First-principles data

Calculations on Cd₂GeO₄ (Imma, orthorhombic) (temperature: 300, grain: 20, mass of: Ge, mass: 118.7) with Boltzmann equation in the hybrid HSE06, with Ge's mass set to 118.7 yield a HSE06 mean phonon thermal conductivity κph from the Boltzmann transport equation for 20 nm grains at 300 K with the mass of one atomic species altered of 2.38 W/(m·K). With Boltzmann equation in the hybrid HSE06, with Al's mass set to 114.8, we obtain for Al₂WO₆ (P4₂/mnm, tetragonal) (temperature: 300, grain: 20, mass of: Al, mass: 114.8) a HSE06 mean phonon thermal conductivity κph from the Boltzmann transport equation for 20 nm grains at 300 K with the mass of one atomic species altered of 5.44 W/(m·K).